Computed values

HSE06 predicts that AgGaSTe in I212121 has a m_e* of 0.14 m_e.
r2SCAN predicts that BaSrCd2Zn2 in P-3m1 (cell parameters taken from BaSrAg2Zn2) has an avg. NN distance r_NN of 2.941 Å and an average distance from the Cd site to its 3 nearest neighbors of 2.676 Å.